Calculated properties

crystal	space group	system	method	remark	result
CdZnS<sub>2</sub>	Pmm2	neutral Cd vacancy (VCd) (site 2 of 2), supercell size: 24 atoms	DFT-LDA	doubtful: the moment doesn't fit the electron count, so bands are partly filled on this k-mesh	net spin magnetization integrated over the cell 1.1 Bohr magnetons; largest on-site spin moment 0.350 Bohr magnetons
Sn<sub>3</sub>Ge<sub>4</sub>C	P3m1	-	DFT (PBEsol)	-	heat of formation 0.37 eV per atom
Mg3AlB8	P6/mmm	-	mBEEF	-	electronic density of states near the Fermi level (within about 0.4 eV) 0.170 states/eV per atom
Pb2CoWO6	C2/m	Nb substituting for W, 1 in 4	DFT (r2SCAN)	not the ground state	computed gap between the highest occupied and lowest unoccupied levels 0.000 eV